{"formula": "(NH2 + H)/AlN(10-10) at full coverage (one NH2 atop each surface Al, one H atop each surface N)", "case": "band of the bend of NH bonded to three Al (the 4th highest in wavenumber of 4 such; one mode per cell) at the reacting site after the step N-H* + HfCl4 → N-HfCl3* + HCl, supercell cross-section 0.9 nm²", "xc": "HSE06-D3(BJ)", "remark": "the product may have lower forms", "harmonic wavenumber [cm-1]": 947}
{"formula": "amorphous In-Zn oxide (In:Zn = 5:1)", "case": "Zn atom (neighbours O at 2.03, 2.09, 2.10 and 2.15 Å; H at 1.76 Å; nearest metal Zn at 2.79 Å; 1.76 Å from the defect) at interstitial H (charge -1; as H on metal; nearest metals Zn at 1.8 Å, In at 2.0 Å, In at 3.3 Å, In at 3.3 Å and In at 3.4 Å)", "xc": "HSE06 ΔSCF on r²SCAN geometries", "remark": "not checked against measurements; a learned potential made the glass; usually not the lowest form at this charge; without the cell's charged background, about 0.2 eV higher per unit of positive charge", "core-level Zn 2p binding-energy shift (relative to its element's mean in the defect-free film) [eV]": -0.09}
{"formula": "gaseous YCp2(SiH3)", "case": "name: bis(cyclopentadienyl)(silyl)yttrium", "xc": "binary-encounter-Bethe (BEB) theory on Hartree-Fock orbitals with an ωB97M-V threshold", "remark": "not checked against measurements", "peak total electron-impact ionization cross section [Å²]": 30.3, "electron energy at the peak of the ionization cross section [eV]": 68}
{"formula": "hydroxylated m-HfO2(-111) surface with terminal OH, bridging OH and H2O coverages of 2.3, 2.3 and 2.3 nm⁻²", "case": "O atom (bonded to H and C, and to Hf of the surface) of intact adsorbed MeOH, 0.76 nm⁻² coverage", "xc": "HSE06 ΔSCF on r²SCAN+rVV10 geometries", "remark": "its lab check passed, but had no case like this", "core-level O 1s binding energy (from the vacuum level of the adsorbate-free surface, calibrated to one measured line) [eV]": 538.69, "core-level O 1s binding-energy shift (relative to the substrate's own line) [eV]": 3.96}
{"formula": "near-interface Si dangling bond (three N neighbours) with an extra H, Si3N4 on GaN(1-100)", "case": "z = 5.0 Å into amorphous Si3N4, with z = 0 at interface 2", "xc": "r2SCAN", "remark": "one site in one model; this method missed its lab check", "Si-H bond length (charge state 0) [Å]": 1.461, "harmonic Si-H stretch wavenumber (charge state 0) [cm-1]": 2344, "anharmonic Si-H stretch wavenumber (charge state 0) [cm-1]": 2284, "harmonic Si-D stretch wavenumber (charge state 0) [cm-1]": 1686, "anharmonic Si-D stretch wavenumber (charge state 0) [cm-1]": 1655}
{"formula": "rock salt ZnO with Na on 4.17% of the cation sites and Y on 4.17% of the cation sites", "case": "stress-free, one quasi-random Zn44Na2Y2O48 cell", "xc": "HSE06 on r²SCAN+rVV10 geometries", "remark": "not checked against measurements", "highest filled level relative to the wurtzite phase's (aligned at the anions) [eV]": 0.02, "lowest empty level relative to the wurtzite phase's (aligned at the anions) [eV]": 0.27}
{"formula": "bare tetragonal W2N(001), of the β-Mo2N type", "case": "ordered monolayer of the thiol C12H26S (R-SH → RS* + ½ H2, R = dodecyl), coverage 5.46 molecules nm⁻², 1 per surface cell", "xc": "optB88-vdW on rev-vdW-DF2 geometries", "remark": "not checked against measurements; the uncoated surface has a lower, rebuilt form", "reaction energy per molecule (from the uncoated surface and the gas, negative if favourable) [eV]": -3.57}
{"formula": "the aqueous cleavage of the Ga-N bond of Ga(OH)F(H2O)-NHGa(OH)2(H2O) (a cluster model of GaN) by F⁻", "case": "3 further explicit waters, etchant at 1 mol/L, a path on which the metal first binds the new group", "xc": "PBE0-D3(BJ)/SMD//B3LYP-D4", "remark": "this method missed its lab check; the metal has fewer neighbors than in many solids, so may react far more easily than its film; the metal may hold too few waters; ωB97M-V's barriers on metals are below measured ones; forms with a further bridge, which can be much lower, were left out", "Gibbs energy barrier at 25 °C (largest rise from the reactants or any minimum reached first) [kJ/mol]": 54.5, "log10 of the Eyring rate per bond in s⁻¹ (25 °C, 1 mol/L of etchant)": 3.2}
{"formula": "α-alumina", "sg": "R-3c, No. 167", "case": "Bi incorporated on the Al sublattice, spin-polarized, total moment 1 μB at charge state +1 and 0 μB at charge state 0", "xc": "HISS", "remark": "such values missed their lab check", "vertical emission energy if radiative (electron capture at charge +1) [eV]": 4.74, "vertical photoionization energy (electron release from charge 0) [eV]": 7.36, "vertical emission energy if radiative (hole capture at charge 0) [eV]": 2.09, "vertical photoionization energy (hole release from charge +1) [eV]": 4.70}
{"formula": "Ge-Si bond oxidation in an aqueous medium with HO2⁻ as the oxidant (SiGe represented by a GeH(SiH3)F-SiH3 cluster)", "case": "1 M etchant, +3 explicit H2O, multi-step oxidation", "xc": "LC-ωPBE-D3(BJ)/SMD//B3LYP-D4", "remark": "this method missed its lab check; no saddle was found, so a constrained structure stands in for it", "Gibbs energy of the first transition state relative to the separated reactants (25 °C) [kJ/mol]": 25.5}
{"formula": "α-cristobalite SiO2(101) with 4.9 single silanols per nm²", "case": "reaction O-Ge(OEt)3* + Te(SiMe3)2 → O-Ge(OEt)2(Te(SiMe3))* + SiMe3(OEt) (ligand swap with a co-reactant; following O-H* + Ge(OEt)4 → O-Ge(OEt)3* + EtOH; the grafted Ge is bonded to one O of the surface), 1.63 nm² cell", "xc": "r²SCAN+rVV10", "length of the new Ge-Te bond in the product [Å]": 2.52}
{"formula": "P at the Σ13 symmetric tilt grain boundary of fcc Cu with boundary plane (431) and tilt axis [-111]", "case": "areal solute density 1/0.98 nm⁻²", "xc": "PBEsol", "remark": "only its sign in r2SCAN was checked against measurements", "Rice-Wang change in the work of separation per solute atom (negative if embrittling) (solute left where the cleavage finds it) [eV]": -0.56}